DFT results

Crystal  Symmetry  Case  Functional  Remark  Surface formation energy [J/m^2]
Sc5GeSe5  C2/m  (100) surface, 17.1 Å film  HSE06  doubtful: it includes the strain energy of another functional's geometry  1.30
CuAu-type NbIr  -  (101) face, slab thickness = 6.9 Å  PBEsol  doubtful: the cells may differ in a second way, such as a distortion that only some of them made, so their differences needn't come from the stated change  2.70
HfZrN2O  I4mm  (100) face, slab thickness = 4.0 Å  MACE-MPA-0 (machine-learned potential)  -  1.07
Mg3Y2Co2  Cmmm  (100) face, slab thickness = 9.3 Å  HISS  doubtful: it includes the strain energy of another functional's geometry  1.20
ZrCoSi  Pnma  (010) face, slab thickness = 5.7 Å  r2SCAN  -  2.49
MgCoAs  Pnma  (110) face, slab thickness = 6.7 Å  PBEsol  -  1.55
In2PSb  C2  (100) face, slab thickness = 4.4 Å  PBEsol  -  0.44
Ag2GaAl6  C2/m  (100) face, slab thickness = 16.9 Å  WC  doubtful: it includes the strain energy of another functional's geometry  1.07
CuAl8  I4/mmm  (100) face, slab thickness = 8.4 Å  PBEsol  -  1.16
Y3RuAl3Sn2  P-62m  (10-10) face, slab thickness = 18.6 Å  PBEsol  -  1.22
Ge11C  C2  (100) face, slab thickness = 4.1 Å  PET-MAD-S 1.6 (machine-learned potential)  -  0.58
LiAg3Cl4  I-42m  (100) face, slab thickness = 5.8 Å  MACE-MPA-0+D3(BJ) (machine-learned potential)  -  0.40
Nb3Se4  P63/m  (0001) face, slab thickness = 6.9 Å  MS0  doubtful: it includes the strain energy of another functional's geometry  0.97
InGaAl3Sb5  R3m  (11-20) face, slab thickness = 6.6 Å  LDA  doubtful: it includes the strain energy of another functional's geometry  0.69
Na2Fe2OSe2  I4/mmm  (100) surface, 10.0 Å film  r2SCAN  -  0.67
K2IrO4  C2/m  (001) face, slab thickness = 11.6 Å  r2SCAN+D3(BJ)  doubtful: it includes the strain energy of another functional's geometry  0.57